{"compound": "spinel CdCr2Se4", "method": "r²SCAN", "calculated Eg [eV]": 0.88, "measured": "band gap = 1.3 eV (spinel, 298 K, approximate)"}
{"compound": "BaO16Ta6", "space_group": "Amm2, orthorhombic", "method": "HSE06", "calculated Eg [eV]": 3.77}